According to GGA-PBEsol, Pb₃SnO₆ (R3̄) has a lowest zone-center optical phonon frequency (negative if imaginary) of 69.34 cm-1. At the r²SCAN+D4 level, Rb₂CdCl₂Br₂(001) surface (I4/mmm) (slab thickness = 8.4 Å) shows an electron affinity χ of 2.67 eV. At the GGA-PBEsol level, VMo4Si3 (I4/mcm) shows an average volume per atom of 13.7 Å³/atom. According to PET-MAD-S 1.6 (machine-learned potential), the (101) surface of Pt2AgZn2 (P4/mbm) (10.5 Å film) has a surface energy σ of 1.57 J/m². At the r²SCAN level, CoAuSn₄ (R3̄m) shows a lattice constant a of 4.487 Å, a lattice constant c of 22.83 Å, a density of 9.143 g cm⁻³, an average nearest-neighbor distance of 2.695 Å and a shortest interatomic distance of 2.632 Å. At the EAM (force field) level, the (11-20) surface of AgCu6 (R-3) (6.8 Å film) shows a surface energy σ of 1.30 J/m². According to PET-OMat-S (machine-learned potential), Ni₂Se₃(0001) surface (R3̄c) (slab thickness = 13.0 Å) has a surface energy σ of 0.09 J/m². At the r²SCAN level, InAlGa₄PAs₅ (Cm) shows a density of 4.919 g cm⁻³, an average nearest-neighbor distance of 2.438 Å, a lattice constant a of 17.59 Å, a b-axis lattice constant of 4.038 Å, a lattice constant c of 8.073 Å and an angle β between the conventional lattice vectors a and c of 103.3 °. At the r²SCAN level, the (111) surface of L12 Fe3Ni (Pm-3m) (6.0 Å film) shows a work function φ of 5.06 eV. At the r²SCAN+D3(BJ) level, a Li atom occupying a S lattice site (site 1 of 3) in ZrS₃ (zirconium trisulfide) (P2₁/m) (1 out of 24) shows a lattice constant a of 5.041 Å, a b-axis lattice constant of 3.630 Å, a lattice constant c of 9.138 Å, a mean distance between the dopant and the closest atom of 2.397 Å and a relative variation of the volume per atom of -0.620 %. According to HSE, a neutral Au interstitial in Au3In (Pm-3m) (32-atom cell, Au-rich) (remark: doubtful: it includes the strain energy of another functional's geometry) has an energy of formation of 2.01 eV. According to HSE, a neutral Bi-on-Ni antisite (site 3 of 3) in Y4Ni3Bi8 (P-4m2) (30-atom cell, from the pure elements) (remark: doubtful: it includes the strain energy of another functional's geometry) has an energy of formation of 2.19 eV.